Q: What does r²SCAN give for YS2 in P21/c?
A: The formation energy is -1.99 eV/atom.